Calculated properties

| crystal | symmetry | system | measured | theory | remark | result |
|---|---|---|---|---|---|---|
| CaTe$_2$O$_5$ | No. 15 | - | - | MACE-MPA-0+D3(BJ) (machine-learned potential) | - | shear modulus (Hill average) 21.15 GPa; Young's modulus (Hill average) 54.90 GPa; Poisson's ratio (Hill average) 0.298; longitudinal speed of sound in a polycrystal 3.949 km/s; transverse speed of sound in a polycrystal 2.118 km/s; elastic Debye temperature 276.5 K |
| Sc$_2$Ti$_2$BiSb | No. 107 | - | - | r2SCAN-L | - | density of states within about 0.2 eV of the Fermi level 1.189 states/eV per atom |
| wurtzite gallium monophosphide | No. 186 | - | GaP (zincblende, F-43m): electron mass 0.35 m_e (X minimum) | DFT-HSE06 | - | mean electron effective mass 0.19 m_e |
| FeCo$_4$Pt | No. 216 | - | - | DFT-r2SCAN | - | bulk modulus 211 GPa |
| MgPbZn$_2$Se$_4$ | No. 121 | - | - | MACE-MPA-0 (machine-learned potential) | without LO-TO splitting | highest zone-center phonon frequency 263 cm-1 |
| magnesium tetraboride | No. 62 | (100) plane strained biaxially by +1.2% | - | DFT-HSE06 | - | longest distance from B to its first shell of neighbours 1.827 Å; strain normal to the (100) plane -0.950 % |
| Al$_3$B$_2$As$_5$ | No. 44 | lattice fixed to that of Ga$_3$B$_2$As$_5$ | - | MS0 | - | hole mass (harmonic mean over directions) 0.261 m_e |
| trirutile-type MgBi$_2$O$_6$ | - | (001) plane strained biaxially by -1% | - | DFT-PBEsol | - | energy relative to the unstrained cell 1.911 meV/atom; mean in-plane stress, positive in tension -2.101 GPa |
| Cs$_4$MgCdPb$_2$ | No. 12 | - | - | PET-MAD-S 1.6+D3(BJ) (machine-learned potential) | without LO-TO splitting | highest zone-center phonon frequency 276 cm-1 |
| Hf$_2$Ti$_2$NbN$_5$ | No. 166 | - | - | DFT-PBEsol | - | density of states within about 0.2 eV of the Fermi level 0.348 states/eV per atom; shear modulus (Hill average) 170.2 GPa; Young's modulus (Hill average) 426.7 GPa; elastic constant C11 493.7 GPa; elastic constant C12 156.9 GPa; elastic constant C13 208.5 GPa |
| NiInSn | No. 216 | - | - | DFT-r2SCAN | - | elastic constant C44 42.23 GPa; Poisson's ratio (Hill average) 0.298; longitudinal speed of sound in a polycrystal 4.351 km/s; transverse speed of sound in a polycrystal 2.333 km/s; elastic Debye temperature 287.7 K |
| CdPbSeTe | No. 129 | at a pressure of 3 GPa | - | MS-B86bl | - | refractive index at 193 nm 1.269; extinction coefficient at 193 nm 1.787 |
| TaW$_7$ | No. 65 | - | - | EAM (force field) | - | shear modulus (Hill average) 144.3 GPa; Young's modulus (Hill average) 371.9 GPa; energy relative to the Immm structure -5.58 meV/atom; Poisson's ratio (Hill average) 0.288; longitudinal speed of sound in a polycrystal 5.059 km/s; transverse speed of sound in a polycrystal 2.758 km/s |
| ZrPt7 | Fm-3m | - | - | PET-OMAD-S (machine-learned potential) | - | lowest optical phonon at the zone centre (negative if imaginary) 83.46 cm⁻¹ |
| HfAuSi$_2$ | No. 129 | - | - | MS0 | - | formation energy -0.26 eV/atom |
| cadmium monoxide | No. 225 | (110) biaxial strain, ε$_∥$ = +2%, ε$_⊥$ = 0 | - | r2SCAN-L | - | density of states within about 0.2 eV of the Fermi level 0.232 states/eV per atom; mean Fermi velocity 1.961 10⁵ m/s; energy relative to the unstrained cell 9.378 meV/atom; mean in-plane stress, positive in tension 5.660 GPa |